Formula  System  Method  Remark  Result
hydroxylated hexagonal La2O3(0001), with 10.0 OH per nm²  F atom (bonded to La of the surface; accepting 3 H bonds from O) of reacted F2 (split into 2 × F (on La)), coverage 0.83 per nm²  HSE06 ΔSCF on r2SCAN+rVV10 geometries  its lab check passed, but had no case like this; one of several forms of this termination; the surface is metastable, as it has a lower form; other products may be lower; a little less sure, as it converged slowly  BE(F 1s) relative to E_vac of the surface prior to adsorption (single-line experimental calibration) 686.45 eV
clean (001) face of HfO2 in the monoclinic phase  F atom (in C5HF6O2; bonded to C; F-C 1.32 Å; one of 2 alike) of reacted hexafluoroacetylacetone (enol) (split into C5HF6O2 (on Hf and O) and H (on O)), coverage 0.95 × 10¹⁴ cm⁻²  r2SCAN ΔSCF on r2SCAN+rVV10 geometries  its lab check passed, but had no case like this; the surface is metastable, as it has a lower form; other products may be lower  BE(F 1s) relative to E_vac of the surface prior to adsorption (single-line experimental calibration) 693.41 eV
Ru(0001), with a quarter layer of O in hcp hollows (2×2)  F atom (in F5W; bonded to W, and to Ru of the surface; one of 2 alike) of the adsorbed product of the step WF6 → WF5* + F*, coverage 0.99 per nm²  PBEsol ΔSCF on r2SCAN+rVV10 geometries  its lab check passed, but had no case like this; the product may have lower forms  F 1s core-level binding energy relative to EF (calibrated against one experimental peak) 684.70 eV
(0001) surface of β-Si3N4 with 6.0 F/nm² and 6.0 NH/nm²  surface F atom (bonded to Si, and to Hf of the adsorbate; 0.1 Å below the adsorbate-free surface's top heavy atom) beside intact adsorbed HfF4, coverage 0.67 × 10¹⁴ cm⁻²  PBEsol ΔSCF on r2SCAN+rVV10 geometries  its lab check passed, but had no case like this  BE(F 1s) relative to E_vac of the surface prior to adsorption (single-line experimental calibration) 692.68 eV
Si(100)-(2×1), with one F on each dimer atom  surface F atom (bonded to Si of the adsorbate; level with the adsorbate-free surface's top heavy atom) beside reacted SiH3(NiPr2) (split into C6H16FNSi (with F from the slab, with no bond to the surface) and H (on Si)), coverage 0.85 per nm²  HSE06 ΔSCF on r2SCAN+rVV10 geometries  its lab check passed, but had no case like this; other products may be lower  BE(F 1s) relative to E_vac of the surface prior to adsorption (single-line experimental calibration) 691.39 eV
α-cristobalite SiO2(101) with 4.9 single silanols per nm²  F atom (in HF, which has no bond to the surface; bonded to H; accepting 2 H bonds from O, donating an H bond to O) of reacted atomic F (turned into HF (with H from the slab, with no bond to the surface)), coverage 0.61 per nm²  r2SCAN ΔSCF on r2SCAN+rVV10 geometries  its lab check passed, but had no case like this; other products may be lower; less sure, as electrons probably drifted into a level that the hole pulls down  BE(F 1s) relative to E_vac of the surface prior to adsorption (single-line experimental calibration) 692.35 eV